Calculated properties

Compound; Symmetry; Theory; Static dielectric constant; measured
Mn2TiO6; P1; PBEsol+U; 27; -
Ge2 Hg1 O7 Si2; P-1; HSE06; 6; -
Br6 Ge1 Na2 Sn1; R3; r2SCAN+rVV10; 11; -
Mo1 S3 Se2 Sn1 Ta2 Te1; P-1; r²SCAN; 38; -
La1 O4; Pmn2_1; r2SCAN+rVV10, with HSE06's ε∞; 13; -
O6 Sr1 Ta2; C2/m; HSE06; 12; O6 Sr1 Ta2 (phase not stated): static permittivity = 110
Be1 F4 Mg1; Cmcm; r2SCAN+rVV10; 5; -
Ca1 O3 Ti1; R3c; r²SCAN; 52; Ca1 O3 Ti1 (Pnma): static permittivity = 170 (ceramic, at 2 GHz)
Mo2 O11 V2; C2; r2SCAN+U; 36; -
Li2SnS2; P-3m1; r²SCAN; 81; -
Al1 Ga2 O12 V3; C2/m; r2SCAN+U; 28; -
Ba3Ta2O5N2; Cmc21; r2SCANh; 35; -
Ba8 Hf3 O24 Zr5; R-3m; r²SCAN; 47; -
CuBe2BS4; Pmc21; r²SCAN; 8; -
BaSr3Sc2Ta2O12; Pn-3; r²SCAN; 48; -
Cu1 Mo2 O7; P2/c; r2SCAN+U, with HSE06's ε∞; 10; -
Al1 As1 In2 Se3; P222_1; r2SCAN+rVV10; 11; -
Cu7 Na14 O28 Sn2 Ti5; P2/m; r2SCAN+U, with HSE06's ε∞; 23; -
Cs2 K1 O8 Rb3 Ta2; R3; PBE0; 9; -
wolframite InTaO4; P2/c; HSE06; 17; -
As2 Ga2 Ge1 Se2 Si2; P2_1; r2SCANh; 12; -
SrB2O4; Pccn; r²SCAN; 6; -
Mo1 O4 Ta1; I4_1md; r2SCAN+U, with HSE06's ε∞; 27; -
K2HoF5; Pnma; r2SCAN0; 6; -